HSE06 predicts that the V_{Hf}-S_{O} complex in baddeleyite-type hafnium(IV) oxide (charge -1, spin 1/2, on the O site with 3 Hf at a mean 2.08 Å, about C1 symmetry, nucleus: Hf with 7 O at 1.98 to 2.24 Å, 3.82 Å from the atom with the most spin) (remark: this charge is never the stable one; the isotropic part lacks core polarization) has a ¹⁷⁷Hf HFC principal value A_ii (lowest in magnitude) of -0.39 MHz, a principal component of A(¹⁷⁷Hf) with the second-largest magnitude of -2.52 MHz and a largest-magnitude principal value of the ¹⁷⁷Hf hyperfine tensor of -2.88 MHz.